DFT results

ωB97M-V//ωB97X-D3(BJ) run on gaseous SnMeF3, name: trifluoro(methyl)tin finished: Sn-centred 5s character of the orbital holding the additional electron in the structurally relaxed anion = 32 %, Sn-centred 5p character of the orbital holding the additional electron in the structurally relaxed anion = 31 %, F-centred 2p character of the orbital holding the additional electron in the structurally relaxed anion = 22 %, C-centred 2p character of the orbital holding the additional electron in the structurally relaxed anion = 7 %, contribution from outside the free atoms' occupied shells to the extra electron's orbital in the optimised anion = 5 %, rms radius of the added electron's orbital at the anion equilibrium geometry = 1.9 Å
ωB97M-V//ωB97X-D3(BJ) run on gaseous SnF3I, name: trifluoroiodotin finished: Sn-centred 5s character of the orbital holding the additional electron in the structurally relaxed anion = 36 %, I-centred 5p character of the orbital holding the additional electron in the structurally relaxed anion = 34 %, F-centred 2p character of the orbital holding the additional electron in the structurally relaxed anion = 16 %, Sn-centred 5p character of the orbital holding the additional electron in the structurally relaxed anion = 10 %, rms radius of the added electron's orbital at the anion equilibrium geometry = 2.3 Å